Computed values

amorphous In-Zn oxide (In:Zn = 2:1), In atom (bonded to 5 O; 3.64 Å from the defect) at an O vacancy (charge +2; the missing O was bonded to 2 In and 1 Zn; nearest metals In at 2.4 Å, Zn at 2.6 Å, In at 2.8 Å, In at 3.0 Å and In at 3.1 Å)
functional: HSE06 on r2SCAN geometries
remark: such values missed their lab check, which had only other elements; a learned potential made the glass
¹¹⁵In nuclear quadrupole coupling constant (C_Q): -243 MHz